LC-ωPBE-D3(BJ)/SMD//B3LYP-D4 gives the reaction of HCl with Al(OH)2(H2O)–PH2 (model compound for AlP) that cleaves the Al–P linkage in aqueous solution (3 further explicit waters, etchant at 1 mol/L, its parts already together, an alternative to the lowest path found, a path on which the metal first binds the new group) (remark: this method missed its lab check; the metal has fewer neighbors than in many solids, so may react far more easily than its film; the metal may hold too few waters; ωB97M-V's barriers on metals are below measured ones) a Gibbs energy barrier at 25 °C (largest rise from the reactants or any minimum reached first) of 43.4 kJ/mol. PBE0-D3(BJ)/SMD//B3LYP-D4 gives Ti–O bond cleavage in Ti(OH)3-OTi(OH)3 (a cluster model of TiO2) by OH⁻ in aqueous solution (2 further explicit waters, etchant at 1 mol/L, hydrolysis) (remark: this method missed its lab check; the metal has fewer neighbors than in many solids, so may react far more easily than its film; the metal may hold too few waters; ωB97M-V's barriers on metals are below measured ones; forms with a further bridge, which can be much lower, were left out) a Gibbs energy barrier at 25 °C (largest rise from the reactants or any minimum reached first) of 44.0 kJ/mol and a log10 of the Eyring rate per bond in s⁻¹ (25 °C, 1 mol/L of etchant) of 5.1. r2SCAN-D4/SMD//B3LYP-D4 gives hydrolytic cleavage of the zirconium–oxygen bond of the ZrO2 model compound Zr(OH)3-OZr(OH)3 by H2O in an aqueous medium (3 further explicit waters, in pure water, hydrolysis) (remark: this method missed its lab check; the metal has fewer neighbors than in many solids, so may react far more easily than its film; the metal may hold too few waters; ωB97M-V's barriers on metals are below measured ones; forms with a further bridge, which can be much lower, were left out) a Gibbs energy barrier at 25 °C (largest rise from the reactants or any minimum reached first) of 46.9 kJ/mol and a log10 of the Eyring rate per bond in s⁻¹ (25 °C, in pure water) of 4.6. LC-ωPBE-D3(BJ)/SMD//B3LYP-D4 predicts that the aqueous oxidation of the Si-P bond of SiH2(OH)-PH2 (a cluster model of phosphorus-doped silicon) by peracetic acid with HF (3 further explicit waters, etchant at 1 mol/L, its parts already together, a second alternative to the lowest path found, multistep oxidation) (remark: this method missed its lab check; the vibrations don't confirm a saddle) has a Gibbs energy barrier at 25 °C (largest rise from the reactants or any minimum reached first) of 114.8 kJ/mol. ωB97M-V/C-PCM//B3LYP-D4 predicts that Si-H bond cleavage in Si(OSiH3)2(SiH3)-H (cluster model of Si native oxide) by aqueous NH2O⁻ (3 further explicit waters, etchant at 1 mol/L, associative path) (remark: this method missed its lab check) has a Gibbs energy barrier at 25 °C (largest rise from the reactants or any minimum reached first) of 52.4 kJ/mol and a log10 of the Eyring rate per bond in s⁻¹ (25 °C, 1 mol/L of etchant) of 3.6. DLPNO-CCSD(T)/CBS//B3LYP-D4 plus ωB97M-V/SMD solvation predicts that the cleavage of the Si-N bond in Si(NHSiH3)F2-NHSiH3 (a Si3N4 model cluster) by aqueous F⁻ (3 further explicit waters, etchant at 1 mol/L, an alternative to the lowest path found, associative path) (remark: this method missed its lab check; ωB97M-V's Si-N barriers are far below those from measured etch rates) has a Gibbs energy barrier at 25 °C (largest rise from the reactants or any minimum reached first) of 70.5 kJ/mol. ωB97M-V/C-PCM//B3LYP-D4 gives the silicon nitride wet-etch step in which water, aided by H3PO4, cleaves the Si–N bond of SiF2-NH in the ring cluster model SiF2NH(SiH2NH) in aqueous solution (3 further explicit waters, etchant at 1 mol/L, an alternative to the lowest path found, associative path) (remark: this method missed its lab check; ωB97M-V's Si-N barriers are far below those from measured etch rates) a Gibbs energy barrier at 25 °C (largest rise from the reactants or any minimum reached first) of 82.5 kJ/mol. PBE0-D3(BJ)/SMD//B3LYP-D4 predicts that the aqueous cleavage of the Si-O bond of SiF3-OHf(OH)3 (a cluster model of a silicate of Hf) by water (helped by H3PO4) (3 further explicit waters, etchant at 1 mol/L, an alternative to the lowest path found, associative path) (remark: this method missed its lab check; rough, as a constrained structure stands in for a saddle; the metal has fewer neighbors than in many solids, so may react far more easily than its film; the metal may hold too few waters; forms with a further bridge, which can be much lower, were left out) has a Gibbs energy barrier at 25 °C (largest rise from the reactants or any minimum reached first) of 46.8 kJ/mol. ωB97M-V/C-PCM//B3LYP-D4 predicts that the aqueous oxidation of the Si-H bond of Si(SiH3)(SnH3)(OH)-H (a cluster model of SiGeSn) by peracetic acid (3 further explicit waters, etchant at 1 mol/L, multistep oxidation) (remark: this method missed its lab check) has a Gibbs energy barrier at 25 °C (largest rise from the reactants or any minimum reached first) of 109.2 kJ/mol and a log10 of the Eyring rate per bond in s⁻¹ (25 °C, 1 mol/L of etchant) of -6.3. PBE0-D3(BJ)/SMD//B3LYP-D4 predicts that the aqueous cleavage of the Si-O bond of Si(OH)2-O in the ring Si(OH)2O(SiH2O) (a cluster model of strained SiO2) by HF2⁻ with NH4⁺ (3 further explicit waters, etchant at 1 mol/L, its parts already together, associative path) (remark: this method missed its lab check) has a Gibbs energy barrier at 25 °C (largest rise from the reactants or any minimum reached first) of 27.3 kJ/mol and a log10 of the Eyring rate per bond in s⁻¹ (25 °C, 1 mol/L of preassociated etchant) of 8.0. LC-ωPBE-D3(BJ)/SMD//B3LYP-D4 predicts that the aqueous-phase reaction of HF2⁻/NH4⁺ with the low-k OSG model cluster Si(OSiH3)(CH3)2–OSiH3 that breaks the Si–O bond (3 further explicit waters, etchant at 1 mol/L, its parts already together, associative path) (remark: this method missed its lab check) has a Gibbs energy barrier at 25 °C (largest rise from the reactants or any minimum reached first) of 82.9 kJ/mol and a log10 of the Eyring rate per bond in s⁻¹ (25 °C, 1 mol/L of preassociated etchant) of -1.7. ωB97M-V/SMD//B3LYP-D4 gives the reaction of aqueous OH⁻ and N(CH3)4⁺ with SiH2(SiH3)-H that breaks its Si-H bond (a cluster representing silicon) (3 further explicit waters, etchant at 1 mol/L, its parts already together, associative path) (remark: this method missed its lab check) a Gibbs energy barrier at 25 °C (largest rise from the reactants or any minimum reached first) of 64.0 kJ/mol and a log10 of the Eyring rate per bond in s⁻¹ (25 °C, 1 mol/L of preassociated etchant) of 1.6. PBE0-D3(BJ)/SMD//B3LYP-D4 gives Si–H bond cleavage in Si(OH)3-H via acid hydrolysis with H3O⁺ in water (3 further explicit waters, etchant at 1 mol/L, associative path) (remark: this method missed its lab check; probably too high, as the hydronium must stay beside the bond) a Gibbs energy barrier at 25 °C (largest rise from the reactants or any minimum reached first) of 113.9 kJ/mol and a log10 of the Eyring rate per bond in s⁻¹ (25 °C, 1 mol/L of etchant) of -7.2. ωB97M-V/SMD//B3LYP-D4 predicts that the aqueous cleavage of the Si-O bond of Si(OSiH3)2(O⁻)-OSiH3 (a cluster model of SiO2 in an alkali) by water (helped by H3PO4) (3 further explicit waters, etchant at 1 mol/L, associative path) (remark: this method missed its lab check) has a Gibbs energy barrier at 25 °C (largest rise from the reactants or any minimum reached first) of 54.3 kJ/mol and a log10 of the Eyring rate per bond in s⁻¹ (25 °C, 1 mol/L of etchant) of 3.3. ωB97M-V/C-PCM//B3LYP-D4 predicts that the aqueous oxidation of the Ga-As bond of Ga(OH)2(H2O)-AsH2 (a cluster model of GaAs) by H2O2 (2 further explicit waters, etchant at 1 mol/L, a second alternative to the lowest path found, multistep oxidation) (remark: this method missed its lab check; probably too high, as this functional overestimates saddles with a long O-O bond; the metal has fewer neighbors than in many solids, so may react far more easily than its film; the metal may hold too few waters; ωB97M-V's barriers on metals are below measured ones) has a Gibbs energy barrier at 25 °C (largest rise from the reactants or any minimum reached first) of 124.2 kJ/mol. LC-ωPBE-D3(BJ)/SMD//B3LYP-D4 predicts that Si–O bond cleavage in Si(OSiH3)2(OH)-OH (SiO2 cluster model) by HO2⁻ in aqueous solution with the anion's O–O bond left intact (3 further explicit waters, etchant at 1 mol/L, an alternative to the lowest path found, associative path) (remark: this method missed its lab check) has a Gibbs energy barrier at 25 °C (largest rise from the reactants or any minimum reached first) of 76.3 kJ/mol. PBE0-D3(BJ)/SMD//B3LYP-D4 gives the hydrolysis of the Si–Br bond in Si(SiH3)3–Br (a cluster model of halogen-etched silicon) in aqueous solution (4 further explicit waters, in pure water, an alternative to the lowest path found, direct path with no adduct) (remark: this method missed its lab check; rough, as a constrained structure stands in for a saddle) a Gibbs energy barrier at 25 °C (largest rise from the reactants or any minimum reached first) of 41.1 kJ/mol. ωB97M-V/SMD//B3LYP-D4 gives Ge–Ge bond scission by NH2O⁻ in water for the germanium model cluster GeH(OH)2–GeH3 (3 further explicit waters, etchant at 1 mol/L, associative path) (remark: this method missed its lab check; ωB97M-V's barriers for Ge and SiGe are far above those from measured etch rates) a Gibbs energy barrier at 25 °C (largest rise from the reactants or any minimum reached first) of 69.6 kJ/mol, a log10 of the Eyring rate per bond in s⁻¹ (25 °C, 1 mol/L of etchant) of 0.6 and a log10 of the second-order Eyring rate constant per bond in L mol⁻¹ s⁻¹ (25 °C, dilute limit) of 0.6. ωB97M-V/SMD//B3LYP-D4 predicts that aqueous-phase acidic Si–F hydrolysis with H3O⁺ in a Si(SiH3)3–F cluster representing silicon after halogen etching (6 further explicit waters, etchant at 1 mol/L, an alternative to the lowest path found, associative path) (remark: this method missed its lab check; rough, as a constrained structure stands in for a saddle; probably too high, as the hydronium must stay beside the bond) has a Gibbs energy barrier at 25 °C (largest rise from the reactants or any minimum reached first) of 65.6 kJ/mol. LC-ωPBE-D3(BJ)/SMD//B3LYP-D4 gives the solution-phase oxidation by HO2⁻ of the Si–Sn linkage in SiF3–SnH3 (a cluster mimicking SiGeSn, with water as solvent) (3 further explicit waters, etchant at 1 mol/L, multistep oxidation) (remark: this method missed its lab check) a Gibbs energy barrier at 25 °C (largest rise from the reactants or any minimum reached first, even off the path) of 59.1 kJ/mol and a log10 of the Eyring rate per bond in s⁻¹ (25 °C, 1 mol/L of etchant) of 2.4. PBE0-D3(BJ)/SMD//B3LYP-D4 predicts that the aqueous cleavage of the Si-O bond of Si(OSiH3)F2-OSiH3 (a cluster model of SiO2) by NH2OH (by its O) (3 further explicit waters, etchant at 1 mol/L, associative path) (remark: this method missed its lab check) has a Gibbs energy barrier at 25 °C (largest rise from the reactants or any minimum reached first) of 51.9 kJ/mol. ωB97M-V/C-PCM//B3LYP-D4 gives Si–Ge bond oxidation by aqueous H2O2/HCl in the Si(GeH3)2(OH)-GeH3 cluster model of SiGe (3 further explicit waters, etchant at 1 mol/L, its parts already together, multistep oxidation) (remark: this method missed its lab check; a structure keeps a stray imaginary mode; ωB97M-V's barriers for Ge and SiGe are far above those from measured etch rates) a Gibbs energy barrier at 25 °C (largest rise from the reactants or any minimum reached first) of 101.9 kJ/mol and a log10 of the Eyring rate per bond in s⁻¹ (25 °C, 1 mol/L of preassociated etchant) of -5.1. ωB97M-V/SMD//B3LYP-D4 gives the aqueous cleavage of the Sn-O bond of Sn(OH)3-OSn(OH)2CH3 (a cluster model of a tin-oxo resist) by H2O2 (keeping its O-O bond) (3 further explicit waters, etchant at 1 mol/L, a path on which the metal first binds the new group) (remark: this method missed its lab check; the metal has fewer neighbors than in many solids, so may react far more easily than its film; the metal may hold too few waters; ωB97M-V's barriers on metals are below measured ones; forms with a further bridge, which can be much lower, were left out) a Gibbs energy barrier at 25 °C (largest rise from the reactants or any minimum reached first) of 46.3 kJ/mol and a log10 of the Eyring rate per bond in s⁻¹ (25 °C, 1 mol/L of etchant) of 4.7. PBE0-D3(BJ)/SMD//B3LYP-D4 gives the reaction of H3PO4 with ScCl2(H2O)–OSc(OH)2(H2O) (model compound for Sc2O3) that cleaves the Sc–O linkage in aqueous solution (3 further explicit waters, etchant at 1 mol/L, a path on which the metal first binds the new group) (remark: this method missed its lab check; the metal has fewer neighbors than in many solids, so may react far more easily than its film; the metal may hold too few waters; ωB97M-V's barriers on metals are below measured ones; forms with a further bridge, which can be much lower, were left out) a Gibbs energy barrier at 25 °C (largest rise from the reactants or any minimum reached first) of 38.3 kJ/mol and a log10 of the Eyring rate per bond in s⁻¹ (25 °C, 1 mol/L of etchant) of 6.1. LC-ωPBE-D3(BJ)/SMD//B3LYP-D4 gives aqueous-phase Si–H scission of SiH2(OH)-H by the HF2⁻ ion (3 further explicit waters, etchant at 1 mol/L, associative path) (remark: this method missed its lab check) a Gibbs energy barrier at 25 °C (largest rise from the reactants or any minimum reached first) of 61.4 kJ/mol and a log10 of the Eyring rate per bond in s⁻¹ (25 °C, 1 mol/L of etchant) of 2.0. r2SCAN-D4/SMD//B3LYP-D4 gives water-induced Ge–Ge bond scission in the Ge(GeH3)(OH)2-GeH3 cluster model of germanium in aqueous solution (4 further explicit waters, in pure water, associative path) (remark: this method missed its lab check; ωB97M-V's barriers for Ge and SiGe are far above those from measured etch rates) a Gibbs energy barrier at 25 °C (largest rise from the reactants or any minimum reached first) of 117.6 kJ/mol and a log10 of the Eyring rate per bond in s⁻¹ (25 °C, in pure water) of -7.8. LC-ωPBE-D3(BJ)/SMD//B3LYP-D4 gives Hf–O bond cleavage in Hf(OH)3-OHf(OH)3 (a cluster model of HfO2) by H2PO4⁻ in aqueous solution (3 further explicit waters, etchant at 1 mol/L, a path on which the metal first binds the new group) (remark: this method missed its lab check; the metal has fewer neighbors than in many solids, so may react far more easily than its film; the metal may hold too few waters; ωB97M-V's barriers on metals are below measured ones; forms with a further bridge, which can be much lower, were left out) a Gibbs energy barrier at 25 °C (largest rise from the reactants or any minimum reached first) of 43.1 kJ/mol and a log10 of the Eyring rate per bond in s⁻¹ (25 °C, 1 mol/L of etchant) of 5.2. LC-ωPBE-D3(BJ)/SMD//B3LYP-D4 gives the aqueous cleavage of the Si-N bond of SiF3-NHSi(OH)3 (a cluster model of silicon nitride) by acid hydrolysis with H3O⁺ (3 further explicit waters, etchant at 1 mol/L, an alternative to the lowest path found, associative path) (remark: this method missed its lab check; ωB97M-V's Si-N barriers are far below those from measured etch rates) a Gibbs energy barrier at 25 °C (largest rise from the reactants or any minimum reached first) of 56.9 kJ/mol. r2SCAN-D4/SMD//B3LYP-D4 gives the aqueous cleavage of the Si-N bond of Si(NH2)2(OH)-NH2 (a cluster model of silicon nitride) by F⁻ with NH4⁺ (3 further explicit waters, etchant at 1 mol/L, its parts already together, associative path) (remark: this method missed its lab check; ωB97M-V's Si-N barriers are far below those from measured etch rates) a Gibbs energy barrier at 25 °C (largest rise from the reactants or any minimum reached first) of 29.0 kJ/mol and a log10 of the Eyring rate per bond in s⁻¹ (25 °C, 1 mol/L of preassociated etchant) of 7.7. r2SCAN-D4/SMD//B3LYP-D4 predicts that the aqueous cleavage of the Si-H bond of Si-H at a corner of a ten-atom cage cut from silicon and capped with H, as on a (111) face (a cluster model of silicon) by NH2O⁻ (3 further explicit waters, etchant at 1 mol/L, associative path) (remark: this method missed its lab check) has a Gibbs energy barrier at 25 °C (largest rise from the reactants or any minimum reached first) of 98.4 kJ/mol and a log10 of the Eyring rate per bond in s⁻¹ (25 °C, 1 mol/L of etchant) of -4.4. PBE0-D3(BJ)/SMD//B3LYP-D4 predicts that the aqueous cleavage of the Si-O bond of Si(C(CH3)3)(CH3)2-OSiH3 (a cluster model of a silylated oxide or low-k film) by HF with H3O⁺ (3 further explicit waters, etchant at 1 mol/L, its parts already together, direct path with no adduct) (remark: this method missed its lab check) has a Gibbs energy barrier at 25 °C (largest rise from the reactants or any minimum reached first) of 111.6 kJ/mol and a log10 of the Eyring rate per bond in s⁻¹ (25 °C, 1 mol/L of preassociated etchant) of -6.8. LC-ωPBE-D3(BJ)/SMD//B3LYP-D4 predicts that the Ti–O scission reaction between H3PO4 and a water-solvated titanium silicate cluster (Ti(OSiH3)2(OH)-OSiH3) (3 further explicit waters, etchant at 1 mol/L, an alternative to the lowest path found, a path on which the metal first binds the new group) (remark: this method missed its lab check; rough, as a constrained structure stands in for a saddle; the metal has fewer neighbors than in many solids, so may react far more easily than its film; the metal may hold too few waters; ωB97M-V's barriers on metals are below measured ones; forms with a further bridge, which can be much lower, were left out) has a Gibbs energy barrier at 25 °C (largest rise from the reactants or any minimum reached first) of 43.5 kJ/mol.